a-Si:H supercell of composition H₁₂Si₁₀₈ (hydrogen atomic fraction 10%), reaction Si-H + HCl → Si-Cl + H2 of one molecule with one Si-H bond, at one typical 1.49 Å bond, attacked Si bonded to 2 H and 2 Si, leaving H bonded to 1 Si by transition-state theory on r2SCAN+rVV10 (remark: not checked against measurements; a learned potential made the glass; no tunnelling or back reaction) -> log10 of the pre-exponential factor in s⁻¹ at 25 °C, including the zero-point contribution 13.2, base-10 logarithm of the unimolecular rate constant in s⁻¹ for reaction of the pre-reactive complex at 400 °C 12.8, log10 of the pre-exponential factor in s⁻¹ at 400 °C, including the zero-point contribution 13.3, base-10 logarithm of the unimolecular rate constant in s⁻¹ for reaction of the pre-reactive complex at 900 °C 13.1, log10 of the pre-exponential factor in s⁻¹ at 900 °C, including the zero-point contribution 13.4
amorphous SiOCN with 11% H (modelled as Si40O40N18C10H14), reaction Si-O + HCl → Si-Cl + H-O of one molecule with one Si-O bond, at one 1.6 Å bond picked as typical, with the attacked Si bonded to 4 O, and the leaving O to 2 Si at an angle of 142° to the bond by transition-state theory on r2SCAN+rVV10 (remark: not checked against measurements; the glass is a bond-switching model; the attacked bond doesn't fully break; no tunnelling or back reaction) -> log10 of the pre-exponential factor in s⁻¹ at 25 °C, including the zero-point contribution 11.2, base-10 logarithm of the unimolecular rate constant in s⁻¹ for reaction of the pre-reactive complex at 400 °C -1.6, lg r at 400 °C (reaction frequency r per bond in s⁻¹, gas uptake equilibrated at 1 bar) -7.4, log10 of the pre-exponential factor in s⁻¹ at 400 °C, including the zero-point contribution 11.7, base-10 logarithm of the unimolecular rate constant in s⁻¹ for reaction of the pre-reactive complex at 900 °C 4.2, lg r at 900 °C (reaction frequency r per bond in s⁻¹, gas uptake equilibrated at 1 bar) -1.9